DFT results

formula & symmetry & experimental value & functional & remark & ratio of bulk to shear moduli (K/G) & P-wave velocity V_P [km s⁻¹] & v_t [km s⁻¹] & average speed of sound [km s⁻¹] & characteristic Debye temperature Θ [K] & minimum lattice thermal conductivity [W m⁻¹ K⁻¹] \\
\hline
orthorhombic Y6RuZn5 & Cmmm & - & r²SCAN & metallic, and in good metals electrons carry most of the heat & 1.89 & 4.50 & 2.51 & 2.79 & 297 & 0.67 \\
monoclinic Ge3As2P & C2/m & - & r²SCAN+rVV10 & - & 1.34 & 3.77 & 2.31 & 2.55 & 267 & 0.58 \\
tetragonal Na5Tb4Si4O16F & I-4 & - & r²SCAN & - & 2.17 & 6.03 & 3.23 & 3.60 & 467 & 1.3 \\
La4ScIn3 & I4/mmm & - & r²SCAN & metallic, and in good metals electrons carry most of the heat & 2.04 & 3.23 & 1.76 & 1.96 & 187 & 0.39 \\
tetragonal CaTaRu2 & P4/mmm & - & r²SCAN & metallic, and in good metals electrons carry most of the heat & 1.90 & 4.85 & 2.70 & 3.00 & 344 & 0.85 \\
tetragonal CrNi9Zn2 & P4/mmm & - & r²SCAN & metallic, and in good metals electrons carry most of the heat & 2.07 & 5.97 & 3.24 & 3.61 & 484 & 1.4 \\
hexagonal ZnO & P63mc & ZnO (ZnO structure, P63mc): transverse speed of sound = 2.8 km/s (polycrystal); ZnO (wurtzite, P63mc): Debye temperature = 416 K (extrapolated to 0 K); ZnO (zincite, P63mc): longitudinal speed of sound = 6.4 km/s & r²SCAN & - & 3.62 & 5.99 & 2.69 & 3.04 & 397 & 1.2 \\
orthorhombic Sm3NS3 & Pnma & - & r²SCAN & - & 1.91 & 4.35 & 2.42 & 2.69 & 284 & 0.64 \\